compound, space group, system, functional, result
Hf3Ta2Co2, "C2/m, no. 12", under 4 GPa, SOGGA11, density of states within about 0.2 eV of the Fermi energy 0.788 states/eV per atom
MgCrCo2B4, "Pmmm, no. 47", -, DFT-r2SCAN, density of states within about 0.2 eV of the Fermi energy 0.451 states/eV per atom
Pt3PdCo4, P4mm, spins ferromagnetic, HSEsol, density of states within about 0.2 eV of the Fermi energy 0.384 states/eV per atom; electron spin polarization in an energy window around E_F -42.24 %; max. atomic spin moment m_s 2.360 Bohr magnetons
Zr2V2Ge3, C2/m, -, DFT-PBEsol, density of states within about 0.2 eV of the Fermi energy 0.584 states/eV per atom